DFT results

Bi4O3(BO3)2 in P21/c was studied in derived from HSE06, and from the study of self-trapping (r2SCAN, with the carrier's self-interaction removed), with any spin-orbit correction, where its calculated band gap, with any spin-orbit shift, less the depth of the self-trapped hole's level equals 1.98 eV.
Within HSE06, CdZn2O3 in Cmc21 is found to have a calculated least direct gap of 1.87 eV and a calculated band gap with spin-orbit coupling of 1.85 eV.